Calculated properties

When a magnesium-on-aluminum substitution paired with a carbon-on-nitrogen substitution in 2H-AlN (charge 0, spin 1, about Cs symmetry, nucleus: N with 3 Al at 1.84 to 1.87 Å and 1 Mg at 1.99 Å, 3.33 Å from the atom with the most spin, mean of 2 alike) is calculated with DD-PBE0 on HSE06 geometries (remark: the ground state is unsure), the isotropic hyperfine parameter A_iso of ¹⁴N is 1.56 MHz, the nitrogen-14 anisotropic hyperfine parameter (A∥ − a)/2 is 1.16 MHz, the ¹⁴N quadrupole coupling constant e²qQ/h is -0.48 MHz and the Voronoi spin population of the atom is 0.040 electrons.